| Compound | Case | Theory | Remark | Result |
|---|---|---|---|---|
| (2×1)-reconstructed Si(100) surface with one Si–OH and one Si–H per dimer, all Si–OH on the same side of the row | Hf atom (bonded to 4 F, and to 2 O of the surface) of intact adsorbed HfF4, coverage 0.85 per nm² | r2SCAN on r2SCAN+rVV10 geometries | - | ground-state QTAIM charge of Hf 2.74 e |
| amorphous InGaZnO4 with 6.9 OH/nm² | reaction O-H* + Ru(EtCp)2 → O-Ru(EtCp)* + EtCpH (Ru(EtCp)2 = bis(ethylcyclopentadienyl)ruthenium), 1.16 nm² cell, gas at 10 Pa | transition-state theory on rev-vdW-DF2//r2SCAN+rVV10 | not checked against measurements; one patch of a glass that a learned potential made; the slab has a lower form | Arrhenius activation energy for product desorption into the gas phase at 250 °C 1.54 eV; log10(k_des/s⁻¹) of the gaseous product at 250 °C 4.5 |